First-principles data

With PBEsol on r2SCAN+rVV10 geometries, we obtain for a free-standing (001) film of 6 cation layers cut from polar orthorhombic (Pca21) Hf0.5Zr0.5O2 (polar axis c, Hf and Zr in alternate planes, 1×2 cell, with 3 × (F⁻ added on the positive face and O replaced by F on the negative face) per 53 Å² cell) (remark: not checked against measurements; it may have no barrier to the lower form; only metastable) an E_vac(P+ face) − E_vac(P− face) of -0.16 eV.

With r2SCAN+rVV10, we obtain for a substrate-free ZrO₂ film with a thickness of 8 cation layers, cut parallel to the (101) plane of the polar Pca21 crystal (polar along c, both faces bare) (remark: not checked against measurements; it may have no barrier to the lower form; only metastable) an E_vac(P+ face) − E_vac(P− face) of -1.68 eV.

Calculations on a substrate-free HfO₂ film with a thickness of 3 cation layers, cut parallel to the (001) plane of the polar Pca21 crystal (polar along c, each face carrying 2 H₂O per 26 Å² cell, with 1 H⁺ fewer on the positive face and 1 more on the negative face) with LDA on r2SCAN+rVV10 geometries (remark: not checked against measurements; sensitive to the arrangement of H) yield an E_vac(P+ face) − E_vac(P− face) of 0.46 eV.

With r2SCAN+rVV10, we obtain for a substrate-free film of 10 cation layers cut parallel to (0001) from a wurtzite-type AlN crystal (P63mc) (adsorbate-free) (remark: not checked against measurements; unsure, as the film's gap is nearly or fully closed in r2SCAN+rVV10) an E_vac(P+ face) − E_vac(P− face) of -2.38 eV.